According to DFT-PBE, a neutral Ga antisite on the Te site in a sheet of GaTe (gallium telluride) (36-atom simulation cell, Te-rich chemical potentials) has an E_form of 2.8 eV.
At the DFT-r2SCAN level, a neutral Si vacancy (site 4 of 5) in Ge7Si5 in P3m1 (48-atom cell, Si-rich) (remark: doubtful) shows an E_form of 2.6 eV.
At the DFT-PBE level, a neutral O vacancy (site 1 of 3) in TiO2 in C2221 (36-atom cell, O-rich) shows an E_form of 6.0 eV.
According to SevenNet-0 (machine-learned potential), a neutral B vacancy in r-BN in R3m (32-atom cell, B-rich) (remark: doubtful: it includes the strain energy of another functional's geometry) has an E_form of 9.7 eV.
At the DFT-PBEsol level, neutral H in an interstitial position in MoN (molybdenum nitride) in P6₃/mmc (32-atom simulation cell, N-rich chemical potentials) shows an E_form of 1.7 eV.
According to optB88-vdW, a neutral Se monovacancy (site 1 of 4) in NbMoS₂Se₂ in P3m1 (36-atom supercell, referenced to the pure elements) (remark: doubtful: it includes the strain energy of another functional's geometry) has an E_form of 2.8 eV.
At the MACE-MPA-0 (machine-learned potential) level, a neutral O monovacancy (site 5 of 8) in CdZn₃O₄ (cadmium zinc oxide) in Cm (32-atom supercell, referenced to the pure elements) shows an E_form of 4.2 eV.
According to DFT-r2SCAN, a neutral Si monovacancy (site 2 of 2) in PdNiSi₂ (palladium nickel silicide) in Pmn2₁ (32-atom supercell, referenced to the pure elements) (remark: doubtful: it includes the strain energy of another functional's geometry) has an E_form of 1.3 eV.
At the DFT-r2SCAN level, a neutral Sb monovacancy (4-fold site) in SrCu₂Sb₂ (strontium copper antimonide) in P4/nmm (30-atom supercell, referenced to the pure elements) (remark: doubtful: it includes the strain energy of another functional's geometry) shows an E_form of 0.4 eV.
According to rev-vdW-DF2, a neutral S monovacancy in orthorhombic SiS₂ in Ibam (36-atom simulation cell, S-rich chemical potentials) has an E_form of 2.5 eV.
According to DFT (LDA), a neutral Ti antisite on the Al site (next to 8 Al and 4 Ti) in r-TiAl₂ (24-atom simulation cell, Al-rich chemical potentials) (remark: doubtful: it includes the strain energy of another functional's geometry) has an E_form of 1.9 eV.
According to r2SCAN+rVV10, a neutral Li monovacancy in Li-Mg-Ga compound LiMg₂Ga in Fm3̄m (32-atom supercell, referenced to the pure elements) (remark: doubtful: it includes the strain energy of another functional's geometry) has an E_form of -0.1 eV.
According to MACE-MPA-0+D3(BJ) (machine-learned potential), a neutral Ti monovacancy in a sheet of TiGaCl₆ (titanium gallium chloride) (32-atom supercell, referenced to the pure elements) has an E_form of 3.2 eV.
At the PET-OMat-S (machine-learned potential) level, a neutral Se monovacancy in WMoSe₂Te₂ in P6̄m2 (24-atom supercell, referenced to the pure elements) (remark: doubtful: it includes the strain energy of another functional's geometry) shows an E_form of 3.3 eV.
At the PBE+rVV10L level, a neutral Y monovacancy in Y-Pt-Cu compound YPtCu₄ in F4̄3m (24-atom supercell, referenced to the pure elements) (remark: doubtful: it includes the strain energy of another functional's geometry) shows an E_form of 3.5 eV.
According to PBE+D3(BJ), a neutral Ga antisite on the Se site (site 1 of 2) in Ga₂SeS in P3̄m1 (48-atom supercell, referenced to the pure elements) (remark: doubtful) has an E_form of 3.1 eV.
At the PW91 level, a neutral Cu antisite on the Al site in Ni-Cu-Al compound NiCuAl₂ in P4/mmm (32-atom supercell, referenced to the pure elements) (remark: doubtful: it includes the strain energy of another functional's geometry) shows an E_form of 0.4 eV.
At the DFT-r2SCAN level, a neutral Ga monovacancy (site 5 of 6) in Ga₆Al₂P₇As in P3m1 (48-atom supercell, referenced to the pure elements) shows an E_form of 4.7 eV.
According to revPBE+D3(BJ), a neutral S monovacancy (site 4 of 6) in Cd₅ZnS₆ (cadmium zinc sulfide) in P3m1 (48-atom supercell, referenced to the pure elements) (remark: doubtful: it includes the strain energy of another functional's geometry) has an E_form of 3.4 eV.
According to r2SCAN+D4, a neutral O vacancy (next to 4 Ca and 2 Cd) in CaCdO2 in P4/mmm (32-atom cell, from the pure elements) (remark: doubtful: it includes the strain energy of another functional's geometry) has an E_form of 5.3 eV.
According to DFT-r2SCAN, a neutral O interstitial in calcite-type FeBO3 in R-3c (40-atom cell, from the pure elements) has an E_form of 3.0 eV.
According to PET-MAD-S 1.6 (machine-learned potential), a neutral Ga antisite on the As site (next to 3 Ga and 1 In) in In₂Ga₂SbAs₃ in R3m (32-atom supercell, referenced to the pure elements) has an E_form of 1.6 eV.
At the DFT-r2SCAN level, a neutral S antisite on the Ru site in pyrite-type RuS₂ (24-atom simulation cell, Ru-rich chemical potentials) shows an E_form of 7.2 eV.
According to BLYP, a neutral O vacancy (site 1 of 5) in LaAs3O9 in C2221 (26-atom cell, from the pure elements) (remark: doubtful: it includes the strain energy of another functional's geometry) has an E_form of 1.2 eV.